formula & case & functional & remark & relaxation volume ΔV_rel of the +1 charge state, Fermi energy at the valence band edge [Å^3] & relaxation volume for q = +1, E_F at the CBM [Å^3] & biaxial strain coefficient of the formation energy ((001) plane, tensile strain positive) in charge state +1, Fermi energy at the valence-band maximum [meV/%] & dE_f/dε (uniaxial stress ∥ [100], tensile ε > 0, q = +1, E_F = E_VBM) [meV/%] \\
\hline
β-Si3N4 & Ag_i, in its lowest form at each charge & HSE & not checked against measurements & 4.1 & 6.3 & -167 & -48 \\